Simulation summary

formula; space group; case; theory; computed minimum direct band gap [eV]
CaCdGeP2; P6_3mc; +2% uniaxial strain along [11-20], other dimensions held; HSE; 0.511